Simulation summary

We ran r2SCAN+rVV10 on a (0 1 0)-oriented surface of As2 Ni3 Sb2 (space group P2₁/c) (12.7 Å thick film) and found that its electronic DOS in a window of about ±0.2 eV centered on the Fermi energy is 0.569 states/eV per atom. We ran DFT (LDA) on Co2 Sc3 Si4 (space group C2/m) and found that its electronic DOS in a window of about ±0.2 eV centered on the Fermi energy is 0.610 states/eV per atom. When a (101̄0)-oriented surface of Al3 Ni1 Sc3 Si2 (space group P6̄2m) (5.7 Å thick film) is calculated with DFT (r2SCAN), the electronic DOS in a window of about ±0.2 eV centered on the Fermi energy is 0.388 states/eV per atom. When ordered CoTeCl₀.₅Br₀.₅ (space group Pmm2) is calculated with r2SCAN+rVV10 (remark: doubtful), the electronic DOS in a window of about ±0.2 eV centered on the Fermi energy is 0.309 states/eV per atom and the spin polarisation of the electronic states near the Fermi level is 4.10 %. When the (100) surface of Y2ScGe2 (space group P4/mbm) (14.5 Å film) is calculated with HISS, the electronic DOS in a window of about ±0.2 eV centered on the Fermi energy is 0.509 states/eV per atom. When a (1 1 0)-oriented surface of Al1 Ni1 P1 (space group F4̄3m) (3.8 Å thick film) is calculated with hybrid DFT (HSE06), the electronic DOS in a window of about ±0.2 eV centered on the Fermi energy is 0.211 states/eV per atom. When Ta2 Ti2 Zn1 (space group Fmmm) is calculated with SOGGA, the electronic DOS in a window of about ±0.2 eV centered on the Fermi energy is 1.289 states/eV per atom. When a (001) film of Y2Sb (about 8 Å thick, with Sc for the outermost Y) is calculated with DFT (LDA), the electronic DOS in a window of about ±0.2 eV centered on the Fermi energy is 1.025 states/eV per atom. When Hf2 N4 Nb1 Zr1 (space group I4̄m2) is calculated with HSEsol, the electronic DOS in a window of about ±0.2 eV centered on the Fermi energy is 0.314 states/eV per atom. When a (1 1 0)-oriented surface of Ag4 Al1 Au5 (space group P4/mmm) (8.3 Å thick film) is calculated with r2SCAN+rVV10 (remark: doubtful), the electronic DOS in a window of about ±0.2 eV centered on the Fermi energy is 0.236 states/eV per atom. We ran BEEF-vdW on the (10-10) surface of D019 Ti3Sn (space group P63/mmc) (5.1 Å film) and found that its electronic DOS in a window of about ±0.2 eV centered on the Fermi energy is 2.011 states/eV per atom. We ran hybrid DFT (HSE06) on a (110)-oriented film of Au1 Cu1 Pd4 (roughly 12 Å in thickness, outermost Au sites occupied by Li) and found that its electronic DOS in a window of about ±0.2 eV centered on the Fermi energy is 0.503 states/eV per atom. When a (001)-oriented film of Co5 Ni2 (approximately 11 Å thick, {210} in cubic notation, with copper replacing the outermost cobalt) is calculated with hybrid DFT (HSE06) (remark: doubtful: the run may have ended in a false, metastable or unconverged electronic or spin state), the electronic DOS in a window of about ±0.2 eV centered on the Fermi energy is 0.176 states/eV per atom, the spin polarisation of the electronic states near the Fermi level is 22.67 % and the maximum local spin moment is 2.110 Bohr magnetons. We ran DFT (r2SCAN) on a (0 1 0)-oriented surface of B4 Re1 U1 (space group Cmmm) (13.9 Å thick film) and found that its electronic DOS in a window of about ±0.2 eV centered on the Fermi energy is 0.614 states/eV per atom. When a (1 0 0)-oriented surface of ordered ZrIn₀.₅Al₀.₅ (space group I4/mmm) (4.3 Å thick film) is calculated with optB88-vdW, the electronic DOS in a window of about ±0.2 eV centered on the Fermi energy is 1.756 states/eV per atom. We ran DFT (r2SCAN) on a (1 1 0)-oriented surface of Cu1 Mo1 Ti2 (space group Fm3̄m) (8.7 Å thick film) and found that its electronic DOS in a window of about ±0.2 eV centered on the Fermi energy is 0.930 states/eV per atom.